Within r²SCAN, non-crystalline As$_{5}$Te$_{25}$Se$_{70}$ (remark: a learned potential made the glass) is found to have a static dielectric constant ε$_{0}$ of 12.4. non-crystalline Si$_{48}$As$_{22}$Se$_{30}$ was studied in r²SCAN (remark: a learned potential made the glass), where its static dielectric constant ε$_{0}$ equals 10.2.